Calculated properties

orthorhombic Ru3Ir (space group Imm2) (-0.8% biaxial strain in the (100) plane) was studied in PBEsol, where its electronic DOS in a window of about ±0.2 eV centered on the Fermi energy equals 0.768 states/eV per atom, its Fermi velocity averaged over the Fermi surface equals 6.185 10⁵ m/s, its strain energy per atom equals 4.218 meV per atom and its mean in-plane stress σ_∥ (positive = tensile) equals -6.253 GPa.

hexagonal Cr2N (+0.75% biaxial strain in the (0001) plane) was studied in PW91, where its electronic DOS in a window of about ±0.2 eV centered on the Fermi energy equals 1.019 states/eV per atom.